{"formula": "dehydrated amorphous SiO₂ surface exposing strained silicon atoms and bearing 1.4 free OH groups per square nanometer", "case": "C atom (bonded to 2 H, C and Ru, and to Si of the surface) of intact adsorbed (2,4-dimethylpentadienyl)(ethylcyclopentadienyl)ruthenium, surface coverage 0.69 nm⁻²", "xc": "HSE06 ΔSCF on r2SCAN+rVV10 geometries", "remark": "not checked against measurements; one small patch, and a learned potential made the glass; the surface is metastable, as it has a lower form", "core-level C 1s binding-energy shift (relative to C bonded to 2 H, C and Ru in gaseous Ru(EtCp)(dmpd)) [eV]": 1.92}
{"formula": "hydroxylated monoclinic HfO2(-111), with 2.3 terminal OH and 2.3 bridging OH per nm²", "case": "C atom (in C7H12HfNO; bonded to H, 2 C and Hf; one of 5 alike) of the adsorbed product of the step O-Hf(C5H5)(NMe2)2* + H2O → O-Hf(C5H5)(NMe2)(OH)* + HNMe2 (earlier: HfCp(NMe2)3 binds at O-H and loses NMe2 as HNMe2), coverage 0.76 per nm²", "xc": "PBEsol ΔSCF on r2SCAN+rVV10 geometries", "remark": "not checked against measurements; the product may have lower forms", "C 1s core-level shift (CLS) referenced to the C atom with H, 2 C and Hf neighbors in an isolated HfCp(NMe2)3 molecule [eV]": -0.02}
{"formula": "amorphous Al₂O₃ with 7.2 OH groups/nm²", "case": "C atom (bonded to 3 H and C) of intact adsorbed Si(nPr)Cl3, surface coverage 0.90 nm⁻²", "xc": "PBEsol ΔSCF on r2SCAN+rVV10 geometries", "remark": "not checked against measurements; one small patch, and a learned potential made the glass; the surface is metastable, as it has a lower form; at best metastable, as a reacted form is lower; a bond of the surface opens", "core-level C 1s binding-energy shift (relative to C bonded to 3 H and C in gaseous Si(nPr)Cl3) [eV]": -1.06}
{"formula": "bare Ru(0001)", "case": "C atom (in C4H9S; bonded to 3 H and C) of reacted BuSH (split into C4H9S (on Ru) and H (on Ru)), coverage 0.99 per nm²", "xc": "PBEsol ΔSCF on r2SCAN+rVV10 geometries", "remark": "not checked against measurements; other products may be lower", "core-level C 1s binding-energy shift (relative to C bonded to 3 H and C in gaseous BuSH, after adding the adsorbate-free surface's work function) [eV]": -1.04}
{"formula": "OH-terminated m-ZrO₂(-111) (4.5 bridging OH nm⁻²)", "case": "C atom (bonded to 3 H and O) of intact adsorbed MeOH, surface coverage 0.75 nm⁻²", "xc": "r2SCAN ΔSCF on r2SCAN+rVV10 geometries", "remark": "not checked against measurements; a bond of the surface opens", "shift in carbon 1s binding energy from that of C bonded to 3 H and O in methanol vapor [eV]": -1.24, "initial-state part of the C 1s shift (relative to C bonded to 3 H and O in gaseous MeOH) [eV]": 0.38, "final-state (screening) part of the C 1s shift (relative to C bonded to 3 H and O in gaseous MeOH) [eV]": -1.62}
{"formula": "Mo(110), with half a layer of O in threefold hollows (2×1)", "case": "C atom (in C4H10Ga; bonded to 2 H, C and Ga; one of 2 alike) of reacted GaEt3 (split into C4H10Ga (on O) and C2H5 (on Mo)), coverage 0.89 per nm²", "xc": "PBEsol ΔSCF on r2SCAN+rVV10 geometries", "remark": "not checked against measurements; other products may be lower", "core-level C 1s binding-energy shift (relative to C bonded to 2 H, C and Ga in gaseous GaEt3, after adding the adsorbate-free surface's work function) [eV]": -0.38}